ZrPtS2Se2, 2D form by r2SCAN meta-GGA → orientationally averaged effective hole mass (harmonic average) 0.718 m0
tetragonal AgBiO2 (P4mm, #99) by SevenNet-l3i5+D3(BJ) (machine-learned potential) → softest optical mode frequency at q = 0 (negative if unstable) 89.55 cm^-1